compound  space group  method  remark  static dielectric constant
InO4Sb  C2/m  PBEsol  doubtful  13.7
MgS2TeZn2  Imm2  PBEsol  doubtful  9.4